Computed values

At the LAK on r²SCAN geometries level, an O atom (bonded to 1 Ga and 3 Zn; 2.66 Å from the defect) at interstitial H (charge -1; as H on metal; nearest metals Ga at 1.7 Å, Ga at 2.0 Å, Zn at 2.9 Å, Ga at 2.9 Å and Ga at 3.4 Å) in InGaZnO4 in a low-density amorphous state at 5.53 g/cm³ (remark: such values missed their lab check; a learned potential made the glass; usually not the lowest form at this charge; includes a lasting rearrangement of the glass) shows a C_Q (e²qQ/h) of ¹⁷O of -1.66 MHz.